Formula  System  Theory  Remark  Result
amorphous In-Zn-O with In:Zn = 1:3  O atom (bonded to 1 In and 3 Zn; 3.59 Å from the defect) at interstitial H (charge -1; as a hydroxyl; nearest metals Zn at 2.4 Å, Zn at 2.4 Å, In at 2.5 Å, In at 2.6 Å and Zn at 3.4 Å)  r2SCAN meta-GGA  such values missed their lab check; a learned potential made the glass; it may ionize in a larger cell; metals trap two of the electrons, and in HSE06 such forms are almost never as stable as charge +1  oxygen-17 quadrupolar coupling C_Q -2.85 MHz; quadrupolar asymmetry parameter η$_{Q}$ 0.81
AlN(0001):H  reaction CH3(g) + H* → CH4(g) (abstraction by a radical) at a surface Al atom, H-covered to 0.75 monolayer, 1.00 nm² periodic surface cell  ωB97M-V//r2SCAN+rVV10  not checked against measurements  precursor-state adsorption energy before reaction (negative = bound) -1.06 eV; reaction energy from separated reactants to separated products -0.85 eV; reaction energy from separated reactants to adsorbed products, before desorption -1.45 eV; E$_{des}$ of the gaseous product 0.60 eV
the I2 stacking fault on (0001) in a random wurtzite Ga0.5Al0.5N alloy  without segregation  r2SCAN meta-GGA  -  dilatation normal to the fault 0.027 Å
gas-phase dissociative electron attachment e⁻ + ZrCp(NH2) → ZrCp⁻ + NH2  -  PBE0-D3(BJ)//ωB97X-D3(BJ)  not checked against measurements  minimum energy thermochemically required for the reaction at 0 K 3.61 eV
perovskite SrTiO3 with 1 Ba for Sr in 4 formula units  (110) film at -2% biaxial strain, space group Pmm2, pseudocubic axes a ≤ b  PBEsol on r2SCAN+rVV10 geometries  not checked against measurements; for one orientation of the dopants; its symmetry isn't settled  average BEC of Ti along a 6.82 e; mean Ti BEC along b 6.82 e; site-averaged BEC of Ti along c 7.32 e; average BEC of O along a -3.15 e; mean O BEC along b -3.15 e; site-averaged BEC of O along c -3.31 e
Ni/Si-terminated NiSi(010) with one Ni atom 3.3 Å below the surface replaced by O  b < a < c setting, O relaxes off-site  rev-vdW-DF2  -  height of O relative to the top atomic plane of the clean surface -3.35 Å; O off-centering distance 1.14 Å; distance from the oxygen atom to its nearest silicon neighbor 1.76 Å; q$_{Bader}$(O) -1.69 e; Δr$_{max}$ (host atoms) 0.34 Å
hydroxylated m-ZrO$_{2}$(-111) with 4.5 bridging OH/nm²  reaction O-[C5H13O2Si]* + Hf(NMe2)4 → O-Hf(NMe2)3* + [C5H13O2Si]NMe2* (Hf(NMe2)4 = tetrakis(dimethylamido)hafnium) at a full inhibitor layer of trimethoxy(propyl)silane (bound by Si(nPr)(OMe)3 + H* → SiC5H13O2* + CH4O; 2.3 per nm²), less one molecule per cell,, surface cell area 1.33 nm²  optB88-vdW//r2SCAN+rVV10  not checked against measurements; from a constrained structure, not a true saddle; the true top may be higher  ΔE‡ relative to the separated reactants 0.24 eV; E$_{TS}$ − E$_{IS}$, with the adsorbed state as initial state (IS) 2.42 eV
unsupported (010) nanosheet comprising 6 cationic layers of orthorhombic Pca21-HfO$_{2}$  bulk P along [001], NH-substituted surfaces (2 O replaced per 26 Å² on each)  LDA on r2SCAN+rVV10 geometries  not checked against measurements  surface energy (mean of both faces, relative to the crystal and free NH3 and H2O at 0 K) 3.26 J m-2; formation energy relative to bulk monoclinic P21/c and gas-phase NH$_{3}$ and H$_{2}$O at 0 K 940.9 meV per cation; energy of the parent bulk crystal relative to the bulk monoclinic (P21/c) phase 48.6 meV per cation; surface functionalization energy per O replaced by NH (from the bare film, reactant NH$_{3}$, byproduct H$_{2}$O, negative if downhill) 0.926 eV